ZnNiGeO4 in P4122 by DFT-HSE06 => computed min. direct gap 3.65 eV
SnAuHf6 in Pm-3, no. 200 by DFT-r2SCAN => Im ε_inter at ħω = 0.5 eV 88, Im ε_inter at ħω = 0.75 eV 74, Im ε_inter at ħω = 1 eV 50, Im ε_inter at ħω = 1.25 eV 41, Im ε_inter at ħω = 1.5 eV 43, Im ε_inter at ħω = 2 eV 24